formula	symmetry	system	functional	remark	result
(010) orthorhombic ordered Mg0.4Zn0.6S0.2Se0.8 surface	Imm2	t_film = 8.1 Å	DFT-HSE06	-	conduction band minimum below the vacuum level 3.38 eV
hexagonal Sc3ZnAl3Si2 (scandium zinc aluminum silicide)	P-62m	(10-10) surface, t_film = 17.4 Å	WC	doubtful: it includes the strain energy of another functional's geometry	surface energy σ 1.53 J m-2
orthorhombic intermetallic Ir5Co7	Pmm2	neutral vacancy on the Ir sublattice (site 1 of 5), 48-atom cell, Ir-rich growth conditions	DFT-r2SCAN	-	defect formation enthalpy ΔH_f 2.15 eV
orthorhombic HfPtSi (hafnium platinum silicide)	Pnma	Nb dopant on a Hf site, 1 in every 8 substituted	DFT-r2SCAN	-	calculated occupied-unoccupied gap 0.000 eV
rhombohedral KGdS2 (potassium gadolinium sulfide)	R-3m	(11-20) surface, t_film = 6.1 Å	DFT-HSE06	doubtful: it includes the strain energy of another functional's geometry	surface energy σ 0.79 J m-2
monoclinic ordered Ta0.5Nb0.5AsSe	C2/c	-	TM	-	formation energy -0.65 eV/atom
Bi2Sb2S3Se3	-	sheet	DFT-HSE06	doubtful	conduction band minimum below the vacuum level 4.40 eV
orthorhombic intermetallic TaCo6Al5	Cmmm	-	EAM (force field)	-	lowest Γ-point phonon frequency excluding acoustic modes (imaginary reported as negative) -48.73 cm-1
PrMnGe	P4/nmm	-	CHGNet 0.3.0 (machine-learned potential)	-	average volume per atom 21.2 Å3/atom
thoreaulite (O6SnTa2)	-	Nb dopant on a Ta site, 1 in every 8 substituted	RS-DDH	-	calculated largest eigenvalue gap in the neighborhood of the Fermi level 3.203 eV; calculated occupied-unoccupied gap 3.203 eV
rhombohedral In4Al3P7 (indium aluminum phosphide)	R3m	neutral interstitial Al, 42-atom supercell, referenced to the pure elements	SOGGA	doubtful: it includes the strain energy of another functional's geometry	defect formation enthalpy ΔH_f 2.57 eV
CsGdSe2	R-3m	-	HISS	-	magnetic moment 1.75 μB per atom
VNbW2O10	P4mm	neutral W interstitial, 28-atom cell	PBEsol+DMFT	-	largest long-lived d-shell local moment in the paramagnetic state 0.903 μB; max. d-shell μ_inst 1.586 μB
trigonal CsInVCl6 (cesium indium vanadium chloride)	P312	neutral vacancy on the Cl sublattice, 27-atom supercell, referenced to the pure elements	GAM	not the ground state; doubtful: it includes the strain energy of another functional's geometry	defect formation enthalpy ΔH_f 2.43 eV
monoclinic CaAl2O4 (calcium aluminum oxide)	P2_1/m	Ag dopant on a Ca site, 1 in every 4 substituted	GW (G0W0@r²SCAN)	-	calculated largest eigenvalue gap in the neighborhood of the Fermi level 3.052 eV; calculated occupied-unoccupied gap 2.771 eV
(100) tetragonal intermetallic LaPd5Ag2 surface	I4/mmm	t_film = 6.2 Å	MACE-MPA-0 (machine-learned potential)	-	surface energy σ 1.12 J m-2
AgPd3Zn2Si4	C2	-	DFT-PBEsol	-	average volume per atom 16.2 Å3/atom
monoclinic MoNbS3Se	Pm	two-dimensional crystal, 4-layer stack	rVV10	-	N(E) within ~0.2 eV of E_F 0.622 states/eV per atom
tetragonal intermetallic Pd2AuZn	P4/mmm	-	PET-OMat-S (machine-learned potential)	-	average volume per atom 15.5 Å3/atom
monoclinic intermetallic Pd4Ag5	C2/m	In dopant on a Pd site (next to 8 Ag and 4 Pd), 1 in every 16 substituted	BLYP	-	N(E) within ~0.4 eV of E_F 0.356 states/eV per atom
ZnWF6	R-3	Nb substituting for W, 1 in 4	DFT-PBEsol	-	substitutional energy -3.70 eV
tetragonal Cl2CuO2Sr2	I4/mmm	-	BEEF-vdW	-	N(E) within ~0.4 eV of E_F 0.132 states/eV per atom
(11-20) hexagonal ordered ZrZnGa0.5Al0.5 surface	P-6m2	t_film = 8.5 Å	DFT-PBEsol	-	surface energy σ 1.82 J m-2
rhombohedral C3HfNTi3	R3m	Pb dopant on a Ti site (site 2 of 3), 8.33% Pb doping	DFT-PBEsol	-	N(E) within ~0.4 eV of E_F 0.242 states/eV per atom
tetragonal ordered Cu3Zn0.5Cd0.5Sn2O6	I4mm	-	rev-vdW-DF2	-	N(E) within ~0.4 eV of E_F 0.395 states/eV per atom
tetragonal intermetallic Fe2PtPdNi2	P4/mmm	-	DFT-PBEsol	-	magnetic moment 1.24 μB per atom
orthorhombic CaMgGe (calcium magnesium germanide)	Pnma	(001) surface, t_film = 16.6 Å	DFT-r2SCAN	-	conduction band minimum below the vacuum level 2.28 eV
hexagonal ScRh6P4 (scandium rhodium phosphide)	P-6	Ru dopant on a Rh site (11-fold site), 1 in every 18 substituted	r²SCAN+SOC	doubtful: it includes the strain energy of another functional's geometry	substitutional energy 0.23 eV
(11-20) rhombohedral B2Ga3P3Sb2 surface	R3m	t_film = 3.8 Å	vdW-DF2	doubtful: it includes the strain energy of another functional's geometry	surface energy σ 0.19 J m-2
Mg2MnCl6 (magnesium manganese chloride)	-	neutral Mn on the Mg site in a sheet, 27 atoms per supercell	DFT-PBEsol	-	total magnetization of the cell 20 μB; maximum local spin moment 4.449 μB
orthorhombic Al2BaS2Se2	Cccm	-	DFT-PBEsol	-	average volume per atom 26.6 Å3/atom
monoclinic Ge4LaPrPt4Sc2	C2/m	-	SOGGA11	-	N(E) within ~0.4 eV of E_F 0.755 states/eV per atom; spin polarization P close to the Fermi level 46.30 %; maximum local spin moment 1.915 μB